* isolated Sn atom on suspended pristine graphene: HSE06+rVV10 on r²SCAN+rVV10 geometries (remark: not checked against measurements) barrier to pass through the sheet from where it lands 11.06 eV
* bare W(110), C atom (bonded to 3 H and O) of intact adsorbed SiMe3(OMe), coverage 0.88 per nm²: r²SCAN on r²SCAN+rVV10 geometries Bader charge of C (ground state) 0.42 e, Bader charge of C (with the core hole, counting its charge) -0.64 e, adsorbate's gain of Bader electrons with the core hole (which overstates the charge transfer) 0.47
* Si(111):H with one H on every top-layer Si atom, plus 5.2 adsorbed H per nm², 1.15 nm^2 surface supercell: r²SCAN+rVV10 (remark: a rebuilt layer, which a real surface needn't reach) mean Bader charge before the modification (lifted surface Si bonded to 2 H of the added atoms) -0.01 e, mean Bader charge after the modification (lifted surface Si bonded to 2 H of the added atoms) 2.08 e
* Ruddlesden-Popper phase Sr2TiO4 with 2 Zr substituted for Ti in a cell of 4 formula units, lowest arrangement found, stress-free, space group P21/c, the ideal Ruddlesden-Popper cell's axes a ≤ b, single domain at 0 K and fixed strain: r²SCAN+rVV10 with PBEsol's Born charges and ε∞ (remark: this method missed its lab check) mean static permittivity 32.6, static permittivity along a 39.9, static permittivity along b 39.9, static permittivity along c 18.1
* amorphous oxide with a metal composition of In:Ga:Zn = 1:1:4, Zn atom (neighbours O at 1.88, 1.91 and 1.93 Å; nearest metal Zn at 2.87 Å; 2.27 Å from the defect) at an O vacancy (charge +1; the missing O was bonded to 4 Zn; nearest metals Zn at 1.9 Å, Zn at 2.1 Å, Zn at 2.3 Å, Zn at 3.1 Å and In at 3.5 Å): LAK on r²SCAN geometries (remark: a learned potential made the glass; this form is never the stable one in HSE06) net s spin on the atom (in its PAW sphere) 0.000 electrons, net p spin on the atom (in its PAW sphere) 0.007 electrons, net d spin on the atom (in its PAW sphere) 0.015 electrons
* clean Mo(110), reaction MoCl5 → MoCl4* + Cl* at a full inhibitor layer of acetic acid (bound by AcOH → C2H3O* + O* + ½ H2; 3.9 per nm²), less one molecule per cell,, 1.54 nm² slab cell, gas phase at 10 Pa: transition-state theory on optB88-vdW//r²SCAN+rVV10 (remark: not checked against measurements; an upper limit; its electronic state is in doubt; the inhibitors move aside, over an unknown barrier; with estimated vibrations) log10 of the net rate per site in s⁻¹, ignoring competing reactions (250 °C) 4.1, log10 of the net rate per site in s⁻¹, ignoring competing reactions (400 °C) 4.1, log10 of the net rate per site in s⁻¹, ignoring competing reactions (550 °C) 4.0
* the aqueous cleavage of the Si-N bond of Si(OH)2-NH in the ring Si(OH)2NH(SiH2NH) (a cluster model of silicon nitride) by water, 3 further explicit waters, in pure water, associative path: ωB97M-V/SMD//B3LYP-D4 (remark: this method missed its lab check; the change with temperature is unreliable; ωB97M-V's Si-N barriers are far below those from measured etch rates) Gibbs energy barrier at 80 °C (largest rise from the reactants or any minimum reached first) 52.7 kJ/mol, log10 of the Eyring rate per bond in s⁻¹ (80 °C, in pure water) 5.1, Gibbs energy barrier at 160 °C (largest rise from the reactants or any minimum reached first) 67.2 kJ/mol, log10 of the Eyring rate per bond in s⁻¹ (160 °C, in pure water) 4.8
* amorphous In-Zn oxide (In:Zn = 1:5), O atom (bonded to 1 In and 3 Zn; to 4 Zn without the defect; 2.11 Å from the defect) at an O vacancy (charge +2; the missing O was bonded to 2 In and 2 Zn; nearest metals In at 1.8 Å, Zn at 2.2 Å, Zn at 2.5 Å, In at 2.9 Å and Zn at 3.2 Å): LAK on r²SCAN geometries (remark: such values missed their lab check; a learned potential made the glass) quadrupole coupling C_Q of ¹⁷O -3.41 MHz